DFT results

## Nb2N in P-31m, C trapped at a vacancy of N, the lowest of the inequivalent N sites, C next to 6 Nb
PBEsol on rescaled r²SCAN geometries results
remark: not checked against measurements; the lowest interstitial has a host atom off its site, which may take a high barrier to reach; in the undisturbed crystal it would dissolve less, bind to vacancies more strongly and perhaps move faster
vacancy trapping energy of interstitial carbon neglecting zero-point energy (positive when trapping is favorable): 1.99 eV
energy released when the vacancy captures an interstitial C atom (positive if exothermic, with r²SCAN zero-point correction): 1.99 eV